Computed values

1. 0.25 ML O(hcp)/Ru(0001)-(2×2), Ta atom (bonded to 5 N) of intact adsorbed Ta(NMe2)5, θ = 0.99 nm⁻²: r²SCAN ΔSCF on r²SCAN+rVV10 geometries (remark: its lab check passed, but had no case like this; its calibration, in a metal, may not carry over; less sure for a transition metal in a compound) binding energy E_b of the tantalum 4f7/2 level with respect to the Fermi energy after calibration to one experimental line 24.53 eV
2. isolated slab with 5 metal-atom layers built from bulk ferroelectric Pca21 ZrO2 in the (111) orientation, bulk P along [001], H2O surface density of 6 per 46 Å² on each of the two faces: r²SCAN on r²SCAN+rVV10 geometries (remark: not checked against measurements) relative energy of the parent bulk polymorph, referenced to bulk monoclinic P21/c 50.0 meV per cation
3. V_Si near SiO2/4H-SiC on the polar (0001) and (000-1) faces, 0.7 Å into the 4H-SiC from interface 1, the Si face, (0001), of 4H-SiC against SiO2, at a site bonded to 3 C + 1 O: HSE06 (remark: one site in one model; this method missed its lab check) isotropic C-13 HFC of the atom with the most spin, q = -3 139.1 MHz
4. gas-phase dissociative electron attachment e⁻ + V(vinyl)Cl3 → V(vinyl)Cl2 + Cl⁻: ωB97M-V//ωB97X-D3(BJ) (remark: not checked against measurements; unsure, as CCSD(T) disagrees) thermodynamic threshold energy at 0 K -0.57 eV
5. tetragonal (P42/nmc) Hf0.75Zr0.25O2 with uncompensated O vacancies on 6.25% of the O sites, fully relaxed, single Hf24Zr8O60 SQS: r²SCAN+rVV10 (remark: the cell is held, and may deform if free) effective polar optical phonon frequency 119 cm-1
6. amorphous TiO2 surface with an OH density of 4.1 nm⁻², MoOCl4 adsorbed, supercell area of 1.46 nm²: transition-state theory on r²SCAN+rVV10 (remark: not checked against measurements; one patch of a glass that a learned potential made) Arrhenius E_des for intact molecular desorption at 250 °C 1.13 eV, log10(A_des / s⁻¹) for molecular desorption at 250 °C 17.9, base-10 logarithm of the rate constant for desorption of the intact molecule in s⁻¹ at 150 °C 4.4, base-10 logarithm of the rate constant for desorption of the intact molecule in s⁻¹ at 250 °C 7.0, base-10 logarithm of the rate constant for desorption of the intact molecule in s⁻¹ at 350 °C 8.7, base-10 logarithm of the rate constant for desorption of the intact molecule in s⁻¹ at 450 °C 9.9
7. the reaction Al(N(CH3)2)2* + TiCl4* → Al(N(CH3)2)2Cl* + TiCl3* on Al-terminated γ-TiAl(110): r²SCAN+rVV10//rev-vdW-DF2 (remark: the same calculation in rev-vdW-DF2 missed its lab check; the energy of spin polarization is rev-vdW-DF2's; the program warned about an electronic state; close to its periodic image, so may depend on the cell's size; a lower minimum lies just before the saddle; the slab's lower magnetic state isn't used) activation barrier from reactants adsorbed at infinite separation 0.52 eV
8. gas-phase reaction GaCl2(StBu) → GaCl2 + StBu: a collision-limit estimate on ωB97M-V//PBE0-D3(BJ) (remark: not checked against measurements) upper bound on log10(k∞/s⁻¹) at 200 °C -16.0, upper bound on log10(k∞/s⁻¹) at 300 °C -9.8, upper bound on log10(k∞/s⁻¹) at 400 °C -5.4
9. ion-pair production in the gas phase (e + TaO(NH2) → Ta(NH2)⁺ + O⁻ + e): PBE0-D3(BJ)//ωB97X-D3(BJ) (remark: not checked against measurements; a ground state's spin is unsure) thermodynamic threshold energy at 0 K 13.29 eV
10. amorphous Si3N4 with 4.3 NH2 and 4.3 NH per nm², with adsorbed HCl, molecular adsorption, coverage 0.86 nm⁻²: r²SCAN+rVV10 (remark: not checked against measurements; one small patch, and a learned potential made the glass; the surface is metastable, as it has a lower form; at best metastable, as a reacted form is lower in r2SCAN+rVV10) ΔE_ads (negative means binding) -0.24 eV
11. amorphous SiO2, one CO2 molecule, at one cell's bottleneck, in a ring of 9 Si and 9 O atoms, centred 2.2 Å from the nearest atom of the undisturbed glass, closest contact C to O 2.49 Å, at the transition state: r²SCAN+rVV10 (remark: a learned potential made the glass) harmonic vibrational frequency of the guest's 7th highest mode with the glass atoms frozen 140 cm-1, harmonic vibrational frequency of the guest's 8th highest mode with the glass atoms frozen 110 cm-1
12. organosilicate glass (SiCOH) with two methyl groups to three Si (modelled as Si27C18O45H54), reaction Si-O + H2 → Si-H + H-O of one molecule with one Si-O bond, at one 1.61 Å bond picked as typical, with the attacked Si bonded to 4 O, and the leaving O to 2 Si at an angle of 145° to the bond, with the molecule beside it, before it reacts: r²SCAN+rVV10 (remark: the glass is a bond-switching model) net charge on the attacked Si by Bader partitioning 3.27 e, net atomic charge of the leaving O from Bader analysis -1.64 e, Bader charge of the molecule's attacking hydrogen 0.02 e, q_Bader(transferred H) -0.02 e
13. selenium-substituted ZnO in the wurtzite structure at an anion-site concentration of 4.17%, Zn48O46Se2 periodic cell, no epitaxial constraint, relaxed lattice: HSE06 (remark: not checked against measurements) √(C_33^D/ρ) 6.37 km/s
14. gas-phase fragmentation of NbO2(OH)⁺ to O⁺ and neutral NbO(OH): ωB97M-V//ωB97X-D3(BJ) (remark: not checked against measurements) dissociation energy D_0 10.36 eV
15. bixbyite In2O3 (space group Ia-3), Sn on In's site next to a vacancy of In, charge -1, spin 1/2, on the In site with 6 O at a mean 2.18 Å and the In site with 6 O at a mean 2.19 Å, about C1 symmetry, nucleus: Sn with 6 O at 1.99 to 2.15 Å, part of the defect, 5.36 Å from the atom with the most spin: PBEsol on HSE06 geometries (remark: this charge is never the stable one; the isotropic part lacks core polarization) Fermi contact term of the ¹¹⁹Sn hyperfine interaction 3.95 MHz, anisotropic ¹¹⁹Sn hyperfine coupling constant b (A∥ = a + 2b) -0.20 MHz
16. CH3 adsorbed on Mo(110) precovered with 2.7 CH2CHCH2 per nm², 1.12 nm² cell: r²SCAN+rVV10//rev-vdW-DF2 (remark: the same calculation in rev-vdW-DF2 missed its lab check on clean surfaces) binding energy to the surface (negative if bound) -2.39 eV, change in adsorbate binding energy from the clean surface (positive = weakened, negative = strengthened) 0.26 eV
17. dimerized Si0.5Ge0.5(100)-(2×1) with all dimer atoms singly capped by hydrogen, etch step (*Ge)2Si(OH)2 + H2O(g) + H2O(g) → (*Ge)Si(OH)3 + *GeH + H2O(g) (H2O breaking the Si-Ge back bond, with a second H2O as the proton's relay; once the site has reacted with 1 H2O), at the silicon atom that originally has 1.64 and 1.65 Å Si-O bonds and 2.38 and 2.39 Å Si-Ge bonds, losing the 2.38 Å bond, 1.22 nm² per cell: r²SCAN+rVV10 (remark: one random arrangement of the alloy) change in outward dipole moment per cell after the reaction step and removal of any gaseous product, relative to the surface before the step -0.12 e Å
18. second transition state in the aqueous cleavage of the Si-N bond of Si(OSiH3)3-NHSiH3 (a cluster model of silicon oxynitride) by water, 3 further explicit waters, in pure water, associative path; at this point: H transfer: ωB97M-V/SMD//B3LYP-D4 WBI(Si–N_leaving) 0.78, partial charge on the central Si from IAO population analysis 1.82 e, leaving-nitrogen IAO charge -1.17 e
19. wurtzite AlN with Ca on 4.17% of the cation sites and V on 2.08% of the cation sites, stress-free, one quasi-random Al45Ca2VN48 cell, single domain: LDA (remark: the same calculation in r2SCAN+rVV10 missed its lab check) piezoelectric coefficient d33 7.2 pm/V, piezoelectric coefficient d31 -3.0 pm/V, piezoelectric coefficient d15 -3.4 pm/V, piezoelectric strain coefficient d33,f of a laterally clamped film, along c 5.13 pm/V
20. fluorinated monoclinic HfO2(-111), with 18.3 F per nm², C atom (bonded to 3 H and N; one of 2 alike) of intact adsorbed SiMe3(NMe2), coverage 0.76 per nm²: PBEsol ΔSCF on r²SCAN+rVV10 geometries (remark: not checked against measurements; the surface is metastable, as it has a lower form; a bond of the surface opens) ΔBE(C 1s) vs. C bonded to 3 H and 1 N in Me3SiNMe2(g) 1.43 eV
21. surface-bound Ir(c-C(CHCH3)CHCHCHCH) on Ir (111): optB88-vdW//rev-vdW-DF2 (remark: the same calculation in rev-vdW-DF2 missed its lab check) formation energy, ΔE_form, using solid Ir, CH4 gas and H2 gas as references 6.43 eV
22. surface decomposition of SiH4* to SiH3* + H* on the Si termination of tetragonal-phase MoSi2(112): harmonic transition-state theory on optB88-vdW//rev-vdW-DF2 (remark: the same calculation in rev-vdW-DF2 missed its lab check on barriers) log10(k_f/s⁻¹) at 200 °C 5.5, log10(k_f/s⁻¹) at 300 °C 6.4, log10(k_f/s⁻¹) at 400 °C 7.0, log10 of the reverse reaction rate per site in s⁻¹ at unit coverages and 300 °C -1.6, reactive sticking coefficient at 300 °C (log10) -4.9
23. the aqueous equilibrium [RuF5(H2O)]⁻ + F⁻ ⇌ [RuF6]²⁻ + H2O: ωB97M-V/C-PCM//B3LYP-D4 with no outer waters (remark: the same calculation in ωB97M-V/SMD missed its lab check) log10 of the association constant at 25 °C 14.3
24. missing O atom with N added, near the boundary of amorphous SiO2 on amorphous InGaZnO4 (model 2), a-SiO2 side of interface 2, d = 1.8 Å: HISS (remark: one site in one model; shallow levels aren't counted) thermodynamically stable charge state with E_F at the valence band maximum of amorphous InGaZnO4 3 e, stable charge q with the Fermi energy at the amorphous InGaZnO4 conduction-band edge -1 e